Within HSE06 on r2SCAN+rVV10 geometries, an isolated slab with 6 metal-atom layers built from bulk ferroelectric Pca21 HfO2 in the (001) orientation (P ∥ c, 4 H2O(ads) per face and 1 H⁺ transferred (+ face → − face) per 26 Å² cell) (remark: this method missed its lab check; some molecules are loosely bound and turn easily; sensitive to the arrangement of H; the k-mesh can miss a band edge) is found to have a depth of the bulk valence band maximum below the vacuum level of the positive polar face of 7.44 eV and an IE from the bulk valence band edge (P⁻ face) of 7.37 eV.